Simulation summary

r2SCAN (our DFT code, on a learned potential's structure, mesh ang: 22) run on Σ = 19 (331) copper grain boundary finished: grain boundary formation energy = 0.907 J m⁻²
LDA (VASP, on a learned potential's structure, mesh ang: 32) run on (10-11)-plane grain boundary in elemental Ru finished: grain boundary formation energy = 0.65 J m⁻²
r2SCAN (VASP, on a learned potential's structure, cutoff ev: 450, mesh ang: 45, semicore: True) run on Σ13(510) molybdenum grain boundary finished: grain boundary formation energy = 1.965 J m⁻²